First-principles data

Within r2SCAN, a single interstitial Rh atom in a-SrTiO3 (q = +3, EF = Eg/2 above the VBM, average of the lowest-energy sites of all cells) (remark: not checked against measurements; a learned potential made the glass) is found to have a formation energy in the Rh-rich limit (bulk Rh reference) of 2.12 eV and a formation energy with μ_Rh set to the energy of an isolated Rh atom of -3.29 eV.